Calculated properties

Ga2Al2BP5 (#160), biaxially strained by +1% in the (10-10) plane | mBJ | theoretical bandgap 1.49 eV